{"compound": "Nd2O2Te", "space_group": "I4/mmm", "system": "T = 300 K", "method": "r2SCAN", "v_median of heat carriers along the axis of smallest κ [km s⁻¹]": 1.8, "median lifetime of phonons carrying heat along the worst-conducting direction [ps]": 16}